Calculated properties

β-Si3N4(0001) with 6.0 Cl and 6.0 NH per nm², reaction MoF6 → MoF5(Cl)* + F* (in which the surface's Si-Cl bond parts, with what it took from the surface in brackets), 1.50 nm² cell / optB88-vdW//r2SCAN+rVV10 (remark: r2SCAN+rVV10 missed its lab check on barriers) / transition-state energy relative to the adsorbed state: 1.72 eV / TS energy relative to separated reactants: 1.42 eV
amorphous HfO2 film surface with an areal OH density of 6.7/nm², reaction O-H* + SiH3Cl → O-SiH3* + HCl, 1.19 nm² cell / optB88-vdW//r2SCAN+rVV10 (remark: r2SCAN+rVV10 missed its lab check on barriers; a lower path may exist; one patch of a glass that a learned potential made; other bonds change too) / transition-state energy relative to the adsorbed state: 0.84 eV / TS energy relative to separated reactants: 0.27 eV